{"formula": "Na-for-Ti substitution in amorphous Ti35Al15N50", "case": "unweighted average over sites", "xc": "r²SCAN", "remark": "a learned potential made the glass", "Bader charge of Na [e]": 0.82, "volume enclosed by the zero-flux surfaces around Na [Å³]": 7.3, "μ(Na) [μ_B]": 0, "shortest Na–X distance (X = any atom) [Å]": 2.21}